PBE+D3(BJ) run on MoReS2Se2 (P-6m2), -0.5% uniaxial strain along [1-100] finished: average lateral strain = 0.110 %
DFT (PBEsol) run on PdPt2Co3 (P4/mmm), uniaxially strained by -1.6% along [110] finished: average lateral strain = 0.619 %
PBE+D3(BJ) run on Bi2Sb2S3Se3 (R3m), uniaxially strained by +1.5% along [1-100] finished: average lateral strain = -0.498 %
r2SCAN meta-GGA run on TaTiBa2O6 (P4/mmm), uniaxially strained by +2.4% along [001] finished: average lateral strain = -0.513 %
DFT (PBEsol) run on Zn3MgO4 (P3m1), uniaxially strained by +2% along [0001] finished: average lateral strain = -0.629 %
DFT (PBEsol) run on ZnSiN2 (zinc silicon nitride) (P3m1), uniaxially strained by -0.8% along [1-100] finished: average lateral strain = 0.201 %
rev-vdW-DF2 run on SnPbSeTe (R3m), -1.2% uniaxial strain along [0001] finished: average lateral strain = 0.414 %
DFT (PBE) run on ZnCdS2 (P3m1), uniaxially strained by +2% along [11-20] finished: average lateral strain = -0.619 %
PBE+D3(BJ) run on MgBrI (P3m1), uniaxially strained by +0.8% along [11-20] finished: average lateral strain = -0.196 %
r2SCAN+D3(BJ) run on Se5S (P1), uniaxially strained by -2% along [001] finished: average lateral strain = 0.797 %
r2SCAN+rVV10 run on Hf2ZrSSe5 (P3m1), uniaxially strained by +1% along [0001] finished: average lateral strain = -0.051 %
DFT (PBEsol) run on GaInSc2O6 (R3), uniaxially strained by +2.4% along [11-20] finished: average lateral strain = -0.780 %
DFT (PBEsol) run on Ga4Cu4NiIr (P4mm), uniaxially strained by -0.75% along [001] finished: average lateral strain = 0.366 %
DFT (PBEsol) run on Al2In4As3Sb3 (P3m1), uniaxially strained by +0.8% along [11-20] finished: average lateral strain = -0.259 %
DFT (PBEsol) run on SiGe (P3m1), uniaxially strained by +2.4% along [11-20] finished: average lateral strain = -0.489 %
DFT (PBEsol) run on Si2GeSn (P3m1), uniaxially strained by -1.5% along [1-100] finished: average lateral strain = 0.419 %
DFT (PBE) run on HfN (hafnium mononitride) (P6_3/mmc), uniaxially strained by +0.8% along [0001] finished: average lateral strain = -0.138 %
r2SCAN meta-GGA run on Co6MgP4 (P-6m2), uniaxially strained by +2% along [0001] finished: average lateral strain = -0.597 %
r2SCAN meta-GGA run on Ge3Si (P-6m2), -1% uniaxial strain along [0001] finished: average lateral strain = 0.117 %
DFT (PBEsol) run on Zn3SSe2 (I-4m2), uniaxially strained by -3% along [001] finished: average lateral strain = 1.162 %
PBE+D3(BJ) run on MoAsF (R3m), uniaxially strained by +1.5% along [1-100] finished: average lateral strain = -0.402 %
rev-vdW-DF2 run on Sn2MoS6 (R-3), uniaxially strained by -0.5% along [0001] finished: average lateral strain = 0.066 %
DFT (PBEsol) run on Mn2STe (R-3m), uniaxially strained by -2.4% along [0001] finished: average lateral strain = 0.517 %
DFT (PBEsol) run on SnZrBa2O6 (P4/mmm), uniaxially strained by -2% along [110] finished: average lateral strain = 0.476 %